With PET-OMat-S+D3(BJ) (machine-learned potential), we obtain for Cs2CaZnBr6 [Fm-3m, cubic] a ΔH_f of -1.86 eV per atom.